Compound; System; Functional; Remark; Net spin population on the first reactant's atoms
the product complex of the gas-phase ligand exchange PtF6 + AlCl3 → PtClF5 + AlCl2F; triplet; ωB97X-D3(BJ); -; 0.96
the product complex of the gas-phase ligand exchange Ni(tmeda)Cl2 + AlH3 → NiH(tmeda)Cl + AlH2Cl; "triplet; tmeda: tetramethylethylenediamine"; ωB97X-D3(BJ); -; 1.83
intermediate formed when RhF6 undergoes gas-phase ligand exchange with AlCl3 to yield RhClF5 and AlCl2F; quartet, whose only reacting bonds are the old Rh-F and the new Al-F; ωB97X-D3(BJ); -; 1.04
reactant complex of the gas-phase reaction CoCp(CO) + SiF(OH)(OSiH3)2 → CoH(OSiF(OSiH3)2)Cp(CO); "triplet; second reactant: a molecular model of a silanol beside a fluoride; surface modeled: silica"; ωB97X-D3(BJ); -; 1.91
the transition state of the gas-phase reaction HfCl4 + Si(OSiH3)3 → HfCl3 + SiCl(OSiH3)3; "doublet path; second reactant: a molecular model of an E′ centre, which is a threefold Si with an unpaired electron; surface modeled: silica"; ωB97X-D3(BJ); another of the model's groups binds in the highest saddle, which may lie too low; 0.55